{"compound": "(OH + H)/Si(100)-(2×1) (one pair per dimer, all OH on one side of the row)", "system": "C atom (in C5H8O2; bonded to 3 H and C; one of 2 alike) of reacted acetylacetone (enol) (inserted into a surface Si-Si bond), θ = 0.85 nm⁻²", "method": "r2SCAN ΔSCF on r2SCAN+rVV10 geometries", "remark": "not checked against measurements; the surface is metastable, as it has a lower form; other products may be lower", "C 1s binding energy shift referenced to gas-phase 2,4-pentanedione (C bonded to 3 H and C), mean over 2 such atoms [eV]": -2.02, "initial-state part of the C 1s shift (relative to C bonded to 3 H and C in gaseous Hacac, a mean over 2 such atoms) [eV]": -0.18, "final-state (screening) part of the C 1s shift (relative to C bonded to 3 H and C in gaseous Hacac, a mean over 2 such atoms) [eV]": -1.84}
{"compound": "AlMe2(OiPr) adsorbed on a free monolayer of WS2", "system": "coverage 0.72 per nm², intact", "method": "RPBE-D3//r2SCAN+rVV10", "remark": "not checked against measurements; counts from the monomer, though the vapour can be largely dimers", "energy of adsorption, negative when adsorption is favorable [eV]": -0.74}